DFT results

TiRu7 [Fm-3m, cubic] | DFT-PBEsol | lowest Γ-point phonon frequency excluding acoustic modes (imaginary reported as negative) 76.66 cm-1